crystal	symmetry	case	functional	remark	lowest ω_opt(Γ) (< 0 if imaginary) [cm-1]
AuCuIn2Sn6	C2	-	PET-OMat-S (machine-learned potential)	-	37.56
C2Fe5ScSn2	I4/mmm	-	PET-OMat-S (machine-learned potential)	not the ground state	-58.49
B2 RuSc	-	+3% uniaxial strain along [110]	DFT-r2SCAN	-	199.9
Ga2SeTe	P-6m2	at 8 GPa	MACE-MPA-0+D3(BJ) (machine-learned potential)	-	17.57